Calculated properties

Q: What does hybrid DFT (HSE06) give for Ca4MgTe3S2 in Imm2?
A: The mean distance from Te to its 6 nearest neighbours is 3.083 Å.

Q: What does DFT (r2SCAN) give for ordered ZrTe0.5Se0.5 in Imma?
A: The mean distance from Te to its 6 nearest neighbours is 3.099 Å.

Q: What does DFT (r2SCAN) give for PbSrBa2Te2S2 in P2/m?
A: The mean distance from Te to its 6 nearest neighbours is 3.285 Å and the mean distance from S to its 6 nearest neighbours is 3.284 Å.

Q: What does hybrid DFT (HSE06) give for Ba6Se3TeS2 in C2/m?
A: The mean distance from Te to its 6 nearest neighbours is 3.416 Å and the mean distance from S to its 6 nearest neighbours is 3.268 Å.